Calculations on a Zn atom (neighbours O at 1.92, 1.94 and 1.99 Å; nearest metal Ga at 2.90 Å; 4.47 Å from the defect) with the most spin in its sphere at an O vacancy holding one H (charge 0; as H on metal; the missing O was bonded to 3 In and 1 Ga; nearest metals Ga at 1.7 Å, In at 2.0 Å, In at 2.3 Å, In at 2.5 Å and Ga at 3.4 Å) in am-InGaZnO4 with LAK on r²SCAN geometries (remark: not checked against measurements; a learned potential made the glass; the isotropic part lacks core polarization; this form is never the stable one in HSE06) yield an isotropic HFCC of ⁶⁷Zn of 350 MHz, a principal value of A(⁶⁷Zn) with the smallest magnitude of 339 MHz, a principal ⁶⁷Zn hyperfine coupling constant of intermediate magnitude of 340 MHz and a largest-magnitude ⁶⁷Zn A-tensor principal component of 372 MHz.

With DFT-r2SCAN, we obtain for a Zn atom (neighbours O at 1.95, 1.96, 1.97 and 2.08 Å; nearest metal Ga at 3.09 Å; 4.89 Å from the defect) at an O vacancy (charge +1; the missing O was bonded to 1 Ga and 3 Zn; nearest metals Ga at 1.8 Å, Zn at 2.1 Å, Zn at 2.7 Å, Ga at 2.8 Å and Zn at 3.1 Å) in non-crystalline Ga-Zn oxide of metal composition Ga:Zn = 1:1 (remark: not checked against measurements; a learned potential made the glass; the isotropic part lacks core polarization; this form is never the stable one in HSE06) an isotropic HFCC of ⁶⁷Zn of 11.9 MHz, a principal value of A(⁶⁷Zn) with the smallest magnitude of 11.0 MHz, a principal ⁶⁷Zn hyperfine coupling constant of intermediate magnitude of 11.2 MHz and a largest-magnitude ⁶⁷Zn A-tensor principal component of 13.5 MHz.